Computed values

Calculations on Ni$_2$Ti$_4$P$_3$(010) surface (space group Amm2, no. 38) (slab thickness = 10.7 Å) with r²SCAN yield a density of states N(E) averaged over approximately E$_F$ ± 0.2 eV of 0.656 states/eV per atom.
Calculations on a (100)-oriented slab of Rh$_5$Ta$_4$ (~8 Å thick ({110} of the parent cubic lattice), outermost Rh replaced by Co) with HSE06 (remark: doubtful: the result may owe much to the strain of another method's geometry) yield a density of states N(E) averaged over approximately E$_F$ ± 0.2 eV of 0.549 states/eV per atom.